Calculated properties

Zn_Ta in tantalum carbide (space group Fm-3m) (chemical potentials bounded by the elemental phases or spontaneous vacancy formation, competing compounds not considered) was studied in r2SCAN meta-GGA (remark: not checked against measurements), where its Zn impurity formation energy in the Ta-rich limit, referenced to bulk Zn equals 2.58 eV and its Zn impurity formation energy in the C-rich limit, referenced to bulk Zn equals 1.95 eV.

Within optB86b-vdW on r²SCAN geometries, Cu_Ti in titanium aluminum nitride (TiAlN2) (space group I41/amd) (ordered alloy) (remark: not checked against measurements) is found to have an E_sol(Cu), μ_Cu = E_bulk(Cu), μ_Ti = E_bulk(Ti) of 4.40 eV.

An Au-on-N substitution in trigonal Ta2N (space group P-31m, #162) (lowest-energy inequivalent site, rich limits bounded by the elemental phases or spontaneous vacancy formation, competing compounds not considered) was studied in RPBE on r²SCAN geometries (remark: not checked against measurements), where its Au impurity formation energy in the Ta-rich limit, referenced to bulk Au equals 5.65 eV and its Au impurity formation energy in the N-rich limit, referenced to bulk Au equals 8.00 eV.

Within RPBE on rescaled r²SCAN geometries, Br trapped at a vacancy in rhodium (space group Fm-3m) (relative to the vacancy-free host, Br adjacent to 12 Rh, HBr as Br source and H2 as by-product) (remark: not checked against measurements) is found to have an energy of solution ΔE_sol (ZPE not included) of 3.57 eV and a heat of solution with the ZPE correction calculated in r2SCAN of 3.56 eV.

Within r²SCAN on r²SCAN+rVV10 geometries, one H2 molecule in amorphous-phase Al3O3N (min.-energy site, 1 cell, d(center–nearest atom) = 2.27 Å in pristine glass, min. contact d(H···O) = 2.07 Å) (remark: not checked against measurements; a learned potential made the glass; for the intact gas, which may also react with the glass) is found to have a gas insertion energy E_ins (w.r.t. the free gas, negative for binding) of 0.54 eV.

Within rev-vdW-DF2 on r²SCAN+rVV10 geometries, one CO2 molecule in porous organosilicate glass (SiCOH) with a CH3:Si ratio of 2:3 (Si27C18O45H54 model) (min.-energy site, 1 cell, d(center–nearest atom) = 2.5 Å in pristine glass, min. contact d(C···H) = 2.78 Å) (remark: not checked against measurements; the glass is a bond-switching model) is found to have a gas insertion energy E_ins (w.r.t. the free gas, negative for binding) of -0.32 eV.

Within r2SCAN meta-GGA, Si_i in tantalum hemicarbide (space group P-3m1) (remark: not checked against measurements; it pushes an atom of C off its site) is found to have a Si defect formation energy (reference: elemental bulk Si) of 4.04 eV.

One H2O molecule in amorphous-phase Ta3N5 (min.-energy site, 1 cell, d(center–nearest atom) = 2.05 Å in pristine glass, min. contact d(H···N) = 1.62 Å) was studied in rev-vdW-DF2 on r²SCAN+rVV10 geometries (remark: not checked against measurements; a learned potential made the glass; bonds of the glass change; for the intact gas, which may also react with the glass), where its gas insertion energy E_ins (w.r.t. the free gas, negative for binding) equals -0.52 eV.

One triplet O2 molecule in amorphous SiO2 of ordinary density, built by bond switching (at one cell's lowest site, centred 3.07 Å from the nearest atom of the undisturbed glass, closest contact O to O 2.97 Å) was studied in r²SCAN on r²SCAN+rVV10 geometries (remark: not checked against measurements; the glass is a bond-switching model; the search can miss sites where the gas takes an electron or reacts), where its gas insertion energy E_ins (w.r.t. the free gas, negative for binding) equals -0.09 eV.

W_Ti in dititanium nitride (space group P42/mnm) was studied in RPBE on r²SCAN geometries (remark: not checked against measurements), where its E_sol(W), μ_W = E_bulk(W), μ_Ti = E_bulk(Ti) equals 1.47 eV.

an extra Sn atom in amorphous Al2O3 (charge +1, Fermi level at mid-gap, mean over cells' lowest sites) was studied in HSE06 on r²SCAN geometries (remark: not checked against measurements; a learned potential made the glass), where its E_sol (ref. free Sn atom) equals -0.71 eV.

Al_Ti in titanium disilicide (space group Fddd) was studied in PBEsol on r²SCAN geometries (remark: not checked against measurements), where its E_sol(Al), μ_Al = E_bulk(Al), μ_Ti = E_bulk(Ti) equals 3.05 eV.

Al_i in hafnium nitride (space group Fm-3m) was studied in PBEsol on r²SCAN geometries (remark: not checked against measurements; it pushes an atom of N off its site), where its Al defect formation energy (reference: elemental bulk Al) equals 9.38 eV.

Within PBEsol on r²SCAN geometries, Ti interstitial in a-MoN (largest interstitial voids as initial sites, relaxed, arithmetic mean over sites) (remark: not checked against measurements; a learned potential made the glass) is found to have a formation energy in the Ti-rich limit (bulk Ti reference) of -2.47 eV.

One H2O molecule in amorphous Si4O5N2 (at one cell's lowest site, centred 2.26 Å from the nearest atom of the undisturbed glass, closest contact H to O 2.05 Å) was studied in r²SCAN+rVV10 (remark: not checked against measurements; a learned potential made the glass; for the intact gas, which may also react with the glass), where its gas insertion energy E_ins (w.r.t. the free gas, negative for binding) equals -0.81 eV and its zero-point energy (ZPE) contribution to the energy of solution equals 0.13 eV.

Within r2SCAN meta-GGA, N trapped at a vacancy in hafnium (space group P63/mmc) (relative to the vacancy-free host, N adjacent to 5 Hf, NH3 as N source and H2 as by-product) (remark: not checked against measurements; a site further from the vacancy may bind it more) is found to have an energy of solution ΔE_sol (ZPE not included) of -0.27 eV and a solution energy E_sol including zero-point energy of -0.70 eV.

Within r²SCAN+rVV10 on rescaled r²SCAN geometries, O trapped at a vacancy of B in TiB2 (space group P6/mmm) (O next to 1 B, including the vacancy's formation, O taken from H2O with release of H2, removed B referred to the pure element) (remark: not checked against measurements) is found to have an energy of solution ΔE_sol (ZPE not included) of 4.87 eV and a heat of solution with the ZPE correction calculated in r2SCAN of 4.66 eV.

Na interstitial in a-Ta2N (largest interstitial voids as initial sites, relaxed, arithmetic mean over sites) was studied in RPBE on r²SCAN geometries (remark: not checked against measurements; a learned potential made the glass; the glass settled further at some sites), where its formation energy in the Na-rich limit (bulk Na reference) equals 1.58 eV.

Mn_Ru in ruthenium aluminide (space group Pm-3m) (chemical potentials bounded by the elemental phases or spontaneous vacancy formation, competing compounds not considered) was studied in PBEsol on r²SCAN geometries (remark: not checked against measurements), where its Mn impurity formation energy in the Ru-rich limit, referenced to bulk Mn equals 0.50 eV and its Mn impurity formation energy in the Al-rich limit, referenced to bulk Mn equals -0.75 eV.

H trapped at a vacancy of Zr in zirconium diboride (space group P6/mmm) (H coordinated by 1 B, vacancy formation energy included, H referenced to H2 gas and removed Zr to elemental Zr) was studied in PBEsol on rescaled r²SCAN geometries (remark: not checked against measurements), where its energy of solution ΔE_sol (ZPE not included) equals 5.69 eV and its heat of solution with the ZPE correction calculated in r2SCAN equals 5.79 eV.

One Cl2 molecule in amorphous Si46N32C26H28 (SiCN:H, [H] = 21 at.%) (min.-energy site, 1 cell, d(center–nearest atom) = 2.22 Å in pristine glass, min. contact d(Cl···H) = 2.02 Å) was studied in r²SCAN+rVV10 (remark: not checked against measurements; the glass is a bond-switching model; for the intact gas, which may also react with the glass; the gas is partly an ion, which semilocal DFT favours), where its gas insertion energy E_ins (w.r.t. the free gas, negative for binding) equals -0.31 eV and its zero-point energy (ZPE) contribution to the energy of solution equals 0.03 eV.

One Xe atom in a-SiC:H with 42 at.% H (modeled as Si40C44H60) (min.-energy site, 1 cell, d(center–nearest atom) = 2.87 Å in pristine glass, min. contact d(Xe···H) = 2.90 Å) was studied in rev-vdW-DF2 on r²SCAN+rVV10 geometries (remark: not checked against measurements; the glass is a bond-switching model), where its gas insertion energy E_ins (w.r.t. the free gas, negative for binding) equals -0.39 eV.

Within DD-PBE0 on r²SCAN geometries, an extra Ir atom in amorphous HfO2 (charge +3, Fermi level at mid-gap, mean over cells' lowest sites) (remark: not checked against measurements; a learned potential made the glass; the glass settled further in some cells) is found to have an E_sol (ref. free Ir atom) of -3.29 eV.

Within r²SCAN+rVV10 on r²SCAN geometries, Mo interstitial in a-GeSe2 (charge state +2, EF at midgap, averaged over the lowest-energy site of each cell) (remark: not checked against measurements; a learned potential made the glass; the guest binds to a flaw of the glass in some cells; the glass settled further in some cells) is found to have a formation energy in the Mo-rich limit (bulk Mo reference) of 0.93 eV and an E_sol (ref. free Mo atom) of -5.06 eV.

Within r²SCAN+rVV10, one He atom in amorphous-phase Nb2O5 (min.-energy site, 1 cell, d(center–nearest atom) = 2.77 Å in pristine glass, min. contact d(He···O) = 2.80 Å) (remark: not checked against measurements; a learned potential made the glass) is found to have a gas insertion energy E_ins (w.r.t. the free gas, negative for binding) of -0.04 eV and a zero-point energy (ZPE) contribution to the energy of solution of 0.03 eV.

Y_Ni in nickel monosilicide (space group Pnma) was studied in RPBE on r²SCAN geometries (remark: not checked against measurements), where its E_sol(Y), μ_Y = E_bulk(Y), μ_Ni = E_bulk(Ni) equals 3.15 eV.

Within PBE0-D3(BJ) on r²SCAN+rVV10 geometries, one triplet O2 molecule in organosilicate glass (SiCOH) with CH2 as a quarter of its bridges (modelled as Si32C16O48H32) (at one cell's lowest site, centred 2.69 Å from the nearest atom of the undisturbed glass, closest contact O to H 2.76 Å) (remark: not checked against measurements; the glass is a bond-switching model; the search can miss sites where the gas takes an electron or reacts) is found to have a gas insertion energy E_ins (w.r.t. the free gas, negative for binding) of -0.19 eV.

Within RPBE on r²SCAN geometries, Si_Al in scandium trialuminide (space group Pm-3m) (chemical potentials bounded by the elemental phases or spontaneous vacancy formation, competing compounds not considered) (remark: not checked against measurements) is found to have a Si impurity formation energy in the Al-rich limit, referenced to bulk Si of 0.35 eV and a Si impurity formation energy in the Sc-rich limit, referenced to bulk Si of -0.23 eV.

H trapped at a vacancy of Cu in CuAl2 (space group I4/mcm) (H next to 2 Al, including the vacancy's formation, H taken from H2 gas, removed Cu referred to the pure element) was studied in r²SCAN+rVV10 on rescaled r²SCAN geometries (remark: not checked against measurements; a site further from the vacancy may bind it more), where its energy of solution ΔE_sol (ZPE not included) equals 1.57 eV and its heat of solution with the ZPE correction calculated in r2SCAN equals 1.63 eV.

C_i in trinickel aluminide (space group Pm-3m) (lowest-energy site, C coordinated by 6 Ni, C from CH4 with H2 released) was studied in RPBE on rescaled r²SCAN geometries (remark: not checked against measurements; run without spin, though r2SCAN would give the crystal moments), where its energy of solution ΔE_sol (ZPE not included) equals 1.06 eV and its heat of solution with the ZPE correction calculated in r2SCAN equals 0.54 eV.

Ag_Ta in tantalum nitride (Ta4N5) (space group I4/m) (chemical potentials bounded by the elemental phases or spontaneous vacancy formation, competing compounds not considered) was studied in optB86b-vdW on r²SCAN geometries (remark: not checked against measurements), where its Ag impurity formation energy in the Ta-rich limit, referenced to bulk Ag equals 5.39 eV and its Ag impurity formation energy in the N-rich limit, referenced to bulk Ag equals 2.83 eV.

Within r²SCAN+rVV10, one H2O molecule in amorphous HfO2 (at one cell's lowest site, centred 2.45 Å from the nearest atom of the undisturbed glass, closest contact H to O 1.56 Å) (remark: not checked against measurements; a learned potential made the glass; for the intact gas, which may also react with the glass) is found to have a gas insertion energy E_ins (w.r.t. the free gas, negative for binding) of -1.33 eV and a zero-point energy (ZPE) contribution to the energy of solution of 0.13 eV.